DFT results

Formula, Space group, System, Theory, Remark, Result
ScNbO4 (scandium niobium oxide), "P21, monoclinic", -, GGA-PBE, doubtful, average electron effective mass 2.53 m0
ordered Zr0.25Ti0.75O2, "Cm, monoclinic", +0.8% isotropic strain within the (100) plane, GGA-PBE, -, theoretical smallest valence-to-conduction band gap at the same k-point 2.938 eV
Ti3Nb3Al2C4 (titanium niobium aluminum carbide), "P-3m1, trigonal", -, GGA-PBEsol, -, DOS within ~0.4 eV of EF 0.322 states/eV per atom
Mo6SiAs, "Pm-3, cubic", -, WC, -, DOS within ~0.2 eV of EF 0.511 states/eV per atom